DFT results

At the RPBE//rev-vdW-DF2 level, the conversion of adsorbed N₂H₄ to 2 NH₂ adsorbates on acac/Ir(211) at a surface ligand density of 1.6 nm⁻² (1.82 nm² cell, acac: acetylacetonate) (remark: the layer rearranges into a higher form than its reference, and a lower one may exist; the layer has a lower arrangement that the search missed; the search may have missed a lower arrangement of the layer) shows an activation energy from the adsorbed reactant of 0.27 eV.

According to GGA-PBEsol, N in bcc Ta at the Σ = 3 symmetric tilt boundary, GB plane (112), rotation axis [11̄0] (one segregated atom for every 0.80 nm² of boundary) (remark: only its sign in r2SCAN was checked against measurements) has a Rice-Wang embrittlement energy per solute atom, signed negative for embrittlers and positive for cohesion enhancers, solute at its lowest-energy site on either fracture surface of 0.14 eV.

According to TASK on r2SCAN geometries, cubic BN (F-43m) with C/(C+B) = 3.12% (2.7×10²¹ cm⁻³) (periodic dopant array, charge state q = 0, cell fixed to the undoped r2SCAN lattice, local symmetry 3m, no SOC) (remark: not checked against measurements) has a calculated mean energy of the majority-spin in-gap impurity band above the valence band maximum of 3.53 eV, a calculated E_min − E_VBM for the majority-spin impurity band in the gap of 3.20 eV, a calculated E_top − E_VBM of the majority-spin in-gap impurity band of 3.65 eV, a proportion of majority-spin in-gap impurity band states occupied by electrons of 100 %, a percentage carbon character of the dopant-induced in-gap band in the majority spin channel of 45 % and a weight of the majority-spin in-gap impurity band on the neighbors of C of 32 %.

According to r2SCAN with semicore states, an O atom (bonded to 3 Ga at 1.84 to 1.94 Å) (the 2nd highest in coupling of 3 such) in amorphous Ga₂O₃ (a-Ga₂O₃) (quenched structure 7, no defects) (remark: such values missed their lab check; a learned potential made the glass) has a ¹⁷O quadrupolar coupling constant C_Q of 6.24 MHz.

At the DD-PBE0 on HSE06 geometries level, a Mg atom occupying a Si lattice site complexed with a S atom occupying an O lattice site in quartz (SiO₂) (#154) (charge -1, spin 1/2, about C1 symmetry, nucleus: S with 1 Si at 2.08 Å and 1 Mg at 2.53 Å, part of the defect and with the most spin) shows a N↑ − N↓ in the atom's Voronoi cell of 0.819 electrons.

At the HSE06 on r2SCAN geometries level, a Ga atom (bonded to 5 O; 3.02 Å from the defect) at an O vacancy holding two H (charge 0; as two H on metals; the missing O was bonded to 1 In and 2 Ga; nearest metals Ga at 1.9 Å, Ga at 2.0 Å, In at 2.5 Å, In at 3.1 Å and In at 3.3 Å) in amorphous In-Ga mixed oxide with a molar In-to-Ga ratio of 2:1 (remark: such values missed their lab check; a learned potential made the glass; the sign means little, as η is near 1) shows a ⁷¹Ga quadrupole coupling constant (C_Q) of 15.0 MHz.

At the DD-PBE0 on r2SCAN geometries level, an added Co atom in a-AlN (q = 0, average of the lowest-energy sites of the cells) (remark: not checked against measurements; a learned potential made the glass) shows a solution energy (atomic Co reference) of -2.01 eV.

According to HSE06, a vanadium atom occupying a B lattice site in BN (#216) (M_tot = 1 μ_B at q = +1, M_tot = 2 μ_B at q = 0) (remark: from an extrapolated curve; such barriers missed their lab check, and real ones can be far lower) has a classical hole capture barrier at charge 0 from the configuration coordinate diagram of 1.12 eV.

At the r2SCAN+rVV10 level, the reaction H2 → H* + H* (dissociative adsorption) on clean Ge(100)-p(2×2) with buckled dimers (1.28 nm² slab cell) shows a r(H-Ge) of the shorter of the two newly formed bonds in the final state of 1.54 Å and a H–Ge bond distance in the final state (FS) for the longer of the two new bonds of 1.55 Å.

According to ωB97M-V/SMD//B3LYP-D4, F⁻-induced Hf–O bond scission in the HfO₂ model cluster Hf(OH)₃-OHf(OH)₃ in water (6 additional explicit waters, etchant concentration 1 mol/L, via initial coordination of the entering group to the metal) (remark: this method missed its lab check; the metal has fewer neighbors than in many solids, so may react far more easily than its film; the metal may hold too few waters; ωB97M-V's barriers on metals are below measured ones; forms with a further bridge, which can be much lower, were left out) has an overall free-energy barrier ΔG‡ (25 °C, largest climb from the reactants or any earlier minimum) of 47.5 kJ/mol and a log10(k_Eyring/s⁻¹) per bond at 25 °C with 1 mol/L etchant of 4.5.

At the PBEsol on HSE06 geometries level, a Ti atom occupying a Hf lattice site complexed with H at an interstitial site in ferroelectric orthorhombic HfO₂ (charge -2, spin 1/2, about C1 symmetry, nucleus: O with 2 Hf at 2.05 to 2.07 Å, 1 Ti at 2.08 Å and 1 H at 2.34 Å, 2.08 Å from the atom with the most spin) (remark: the electron may be partly the host's own) shows a ¹⁷O A_iso of 2.90 MHz, an anisotropic part b of the ¹⁷O hyperfine interaction (A∥ = a_iso + 2b) of -1.05 MHz, a CQ(¹⁷O) of 1.27 MHz and a N↑ − N↓ in the atom's Voronoi cell of -0.001 electrons.

At the r²SCAN level, one extra Co atom in a BPSG network with three B and two P to every 14 Si (q = 0, average of the lowest-energy sites of the cells) (remark: the glass is a bond-switching model) shows a Co Bader charge of 1.39 e and a total spin magnetic moment of 3 Bohr magnetons.

According to DD-r2SCAN, N on O's site next to Zn on Al's site in α-Al2O3 (R-3c) (in its lowest form at each charge) (remark: the pair may not be bound; not checked against measurements) has an Ω_rel for q = -2 with EF at the valence-band maximum of 10.0 Å³, a relaxation volume for q = -2, EF at the CBM of -6.1 Å³, a strain derivative of the defect formation energy, dE_f/dε, for biaxial tension in the (001) plane, q = -2, EF at the VBM of -462 meV/%, a minimum ∂E_form/∂ε over orientations, uniaxial tension along [100] with lateral relaxation, charge state -2, Fermi level at Ev of -172 meV/% and a maximum strain derivative of the defect formation energy over orientations, uniaxial tension along [100], charge state -2, Fermi level at the VBM of -155 meV/%.

At the HSE06 level, Tc on Zn's site in wurtzite ZnO (P63mc) (charge +3, spin 1, about C3v symmetry, nucleus: Zn with 4 O at 1.95 to 2.09 Å, 3.45 Å from the atom with the most spin, mean of 3 alike) (remark: the isotropic part lacks core polarization) shows an isotropic hyperfine coupling constant of ⁶⁷Zn of 2.86 MHz and an axial component (A∥ − A_iso)/2 of the ⁶⁷Zn hyperfine tensor of 0.39 MHz.

At the RPBE//rev-vdW-DF2 level, SiH₂I₂* → SiH₂I* + I* on Cl-precovered, Si-terminated NiSi₂(111) (8.7 Cl/nm²) (simulation cell of 1.15 nm² in the surface plane) (remark: not checked against measurements; the surface itself rearranges; the layer rearranges into a higher form than its reference, and a lower one may exist; an adsorbed state may be short-lived) shows a reaction energy E_rxn, non-interacting separate adsorbates of 2.97 eV.

At the transition-state theory on RPBE//r2SCAN+rVV10 level, the reaction F* + H* → HF (ligand's removal by adsorbed hydrogen; following HF → F* + H*) on bare Co(0001) (0.84 nm² cell) (remark: not checked against measurements) shows a lg(k/s⁻¹) at 100 °C of -0.3, a lg(k/s⁻¹) at 200 °C of 2.8, a lg(k/s⁻¹) at 300 °C of 4.8 and a lg(k/s⁻¹) at 400 °C of 6.2.

According to HSE06, V_In near the HfO₂/In-terminated InAs(001) interface (1.0 Å in from the HfO₂-covered, cation-terminated bottom (001) surface of InAs, interface 2, site coordinated to 2 As and 2 O) (remark: one site in one model; one charge is only metastable; the defect moves or rebonds away from this site; this method missed its lab check; includes rebonding) has a ΔQ between the relaxed geometries of charge states +1 and -1 of 18.2 amu^½ Å.

According to LC-ωPBE-D3(BJ)/SMD//B3LYP-D4, the aqueous cleavage of the Si-Si bond of SiH(SiH3)2-SiH3 (a cluster model of silicon) by F⁻ (2 further explicit waters, etchant at 1 mol/L, an alternative to the lowest path found, direct path with no adduct) (remark: this method missed its lab check; rough, as a constrained structure stands in for a saddle) has an overall free-energy barrier ΔG‡ (25 °C, largest climb from the reactants or any earlier minimum) of 122.2 kJ/mol.

According to r2SCAN+rVV10, wurtzite Al₀.₆₇Sc₀.₃₃N co-doped with Si on 4.17% of cation sites and C on 4.17% of anion sites (fully relaxed, one Al₃₀Sc₁₆Si₂C₂N₄₆ SQS, lowest unconstrained polarization switching pathway found for 48 f.u.) (remark: not checked against measurements) has an activation barrier for ferroelectric switching of 66.9 meV per formula unit.

At the BEEF-vdW on rescaled rev-vdW-DF2 geometries level, inward diffusion of N at the Si/Ti-terminated TiSi(210) surface (axes b < c < a, the most weakly bound atom of an adsorbed layer of 10.3 N atoms/nm² (10 per cell), with the others left on the surface, from its most stable site on the surface to that up to 2.15 Å deep) (remark: not checked against measurements; the layer reconstructs the surface, and other reconstructions may be lower; metastable, as a structure with one of the layer's atoms under the surface lies lower; not the effective barrier, as the route passes a lower minimum that would trap the atom) shows an energy of the saddle point relative to the starting site, without zero-point energy of 1.80 eV.

At the ωB97M-V//r2SCAN+rVV10 level, the etch reaction GaF3(s) + CH3CN(g) → GaF3(CH3CN)(g) of GaF₃ in its bulk form (R-3c) (remark: only r2SCAN+rVV10 has a lab check's verdict) shows a ΔE_rxn per atom removed (overall reaction) of 1.55 eV.

At the r2SCAN+rVV10 level, zinc-blende-type ZnO alloyed with Na and In at cation fractions of 16.7% and 16.7%, respectively (stress-free, Zn₃₂Na₈In₈O₄₈ SQS supercell, one configuration) shows an effective number of nearest neighbors of O of 3.7 and an average bond length of O of 2.006 Å.

According to r2SCAN on r2SCAN+rVV10 geometries, the 7-cation-layer α-Al₂O₃(0001) slab (corundum, R3̄c) in vacuum (clean 2×2 slab cell, 1 Sc replacing Al per 78 Å² cell, dopants one cation layer below the surface, indices w.r.t. the 4.8 × 4.8 × 13.0 Å cell) (remark: the same calculation in r2SCAN+rVV10 missed its lab check) has a scandium segregation energy relative to the mid-slab position, negative values favorable of -0.126 eV per Sc.

According to r2SCAN+rVV10, an antiparallel bilayer of GaSe-type AlSe on GaSe with its upper layer shifted 1/6 of the cell's long diagonal from AbbA AccA stacking (sites lettered from the bottom, anions in capitals, strained to a common lattice, AbbA BaaB is at 1/3) (remark: not checked against measurements) has a ΔE w.r.t. AbbA BaaB stacking of 38.68 meV per unit cell, a van der Waals gap (distance between facing atomic planes) of 3.694 Å and a dipole potential step (upper vacuum relative to lower vacuum) of 19.0 mV.